First-principles data

Crystal & Symmetry & Theory & CIE 1976 lightness & a* & Colour coordinate b* & CIELAB chroma \\
\hline
Sr2PtAgIn4 & Amm2 & r2SCAN meta-GGA & 79 & 1 & -1 & 1 \\
Mg4NiRh5 & P4/mmm & r2SCAN meta-GGA & 82 & 0.00 & 2 & 2 \\
tetragonal Mg$_5$NiCu$_4$ intermetallic & P4/mmm & r2SCAN meta-GGA & 89 & -2 & 0.00 & 2 \\
Y2Cu3Au & Fmmm & r2SCAN meta-GGA & 86 & 2 & 26 & 26 \\
BaCa2Al2Ge2 & Immm & r2SCAN meta-GGA & 70 & -2 & -2 & 3 \\
orthorhombic TaRh$_6$Zn$_5$ intermetallic & Cmmm & r2SCAN meta-GGA & 76 & 1 & -2 & 2 \\
hexagonal YScAu intermetallic & P$\bar{6}$2m & r2SCAN meta-GGA & 74 & 7 & 1 & 7 \\
tetragonal Hf$_2$FeZn intermetallic & P4/mmm & r2SCAN meta-GGA & 73 & 2 & -3 & 4 \\
tetragonal strontium magnesium gold germanide (Sr$_2$MgAu$_3$Ge$_4$) & P$\bar{4}$m2 & r2SCAN meta-GGA & 71 & 2 & 3 & 4 \\
Y2MgHf & P4/mmm & r2SCAN meta-GGA & 80 & -1 & 2 & 2 \\
tetragonal barium palladium germanide (BaPd$_9$Ge$_2$) & I4$_1$/amd & r2SCAN meta-GGA & 81 & 1 & 1 & 2 \\
orthorhombic Hg$_3$Te$_2$Se & Imm2 & r²SCAN+rVV10 & 68 & 1 & 7 & 7 \\
rhombohedral LaSc$_3$Al$_8$ intermetallic & R3m & r2SCAN meta-GGA & 83 & 0.00 & 6 & 6 \\
trigonal Pt$_2$AuZn$_7$ intermetallic & P3m1 & r2SCAN meta-GGA & 91 & 0.00 & 15 & 15 \\
4H-NbSe$_2$ & P$\bar{6}$m2 & r²SCAN+rVV10 & 65 & -2 & -6 & 6 \\
monoclinic palladium tin telluride (Pd$_8$SnTe$_2$) & C2/m & r2SCAN meta-GGA & 81 & 1 & 5 & 5 \\
NiCu5Zn2 & Pbam & r2SCAN meta-GGA & 87 & -1 & 8 & 8 \\
MgTa5Ir6 & Immm & r2SCAN meta-GGA & 80 & 1 & 2 & 2 \\
tetragonal Y$_2$AgZn$_4$Ga$_3$ intermetallic & P$\bar{4}$m2 & r2SCAN meta-GGA & 76 & 0.00 & 0.00 & 0.00 \\
tetragonal TaNb$_2$V intermetallic & P4/mmm & r2SCAN meta-GGA & 80 & -1 & 3 & 4 \\
trigonal ordered ScMg$_{0.5}$Zn$_{1.5}$ & P$\bar{3}$m1 & r2SCAN meta-GGA & 75 & -1 & 1 & 1 \\
cubic TaVCr$_4$ intermetallic & F$\bar{4}$3m & r2SCAN meta-GGA & 86 & -3 & 5 & 5 \\
ScHf3Ge4 & Pm & r2SCAN meta-GGA & 74 & 2 & 3 & 4 \\
Cu3Zn2 & C2/m & r2SCAN meta-GGA & 91 & 7 & 31 & 31 \\
cubic HfTiCuZn intermetallic & F$\bar{4}$3m & r2SCAN meta-GGA & 71 & 7 & 0.00 & 7 \\
BaAu2Ga2Sn & P-3m1 & r2SCAN meta-GGA & 85 & 0.00 & 3 & 3 \\
trigonal ordered Hf$_{0.5}$Ti$_{1.5}$Al & P$\bar{3}$m1 & r2SCAN meta-GGA & 78 & 0.00 & 0.00 & 1 \\
tetragonal Sc$_2$InSn$_2$ intermetallic & P4/mbm & r2SCAN meta-GGA & 80 & -2 & 2 & 3 \\
orthorhombic Ca$_2$NiRhZn intermetallic & Imm2 & r2SCAN meta-GGA & 76 & 0.00 & 3 & 3 \\
rhombohedral Sc$_4$Pd$_3$Pt intermetallic & R$\bar{3}$m & r2SCAN meta-GGA & 72 & 6 & 30 & 30 \\
monoclinic Ca$_3$Cu$_4$Zn$_2$ intermetallic & C2/m & r2SCAN meta-GGA & 88 & -5 & 7 & 9 \\
tetragonal Pd$_{14}$AgBi intermetallic & P4/mmm & r2SCAN meta-GGA & 85 & 1 & 3 & 3 \\